[r²SCAN] Hf1 O7 Rb2 Si2 (P2₁/m): n-type DOS effective mass = 0.53 mₑ, effective conduction band density of states (300 K) = 9.7e+18 per cm³, gap to the next-higher conduction band = 0.47 eV, valence-band hole effective mass = 2.5 mₑ, density of states effective mass of holes = 3.7 mₑ, Nv at 300 K = 1.8e+20 per cm³
[r2SCAN+rVV10] ordered Cs₁.₅Li₀.₅CeSe₃ (C2/m): n-type DOS effective mass = 27 mₑ, effective conduction band density of states (300 K) = 3.4e+21 per cm³, gap to the next-higher conduction band = 0.00 eV, valence-band hole effective mass = 2.6 mₑ, density of states effective mass of holes = 7.6 mₑ, Nv at 300 K = 5.3e+20 per cm³
[r²SCAN] RbAgTc2O8 (C2/m): n-type DOS effective mass = 6.1 mₑ, effective conduction band density of states (300 K) = 3.8e+20 per cm³, gap to the next-higher conduction band = 0.13 eV, valence-band hole effective mass = 6.4 mₑ, density of states effective mass of holes = 11 mₑ, Nv at 300 K = 9.5e+20 per cm³
[r2SCAN+U] Co1 Fe3 O24 P6 Sb2 (R3): n-type DOS effective mass = 21 mₑ, effective conduction band density of states (300 K) = 2.5e+21 per cm³, energy separation to the next conduction band of the same spin = 0.00 eV, exchange splitting between the conduction band minima of the two spin channels = 1.19 eV, valence-band hole effective mass = 5.5 mₑ, density of states effective mass of holes = 5.6 mₑ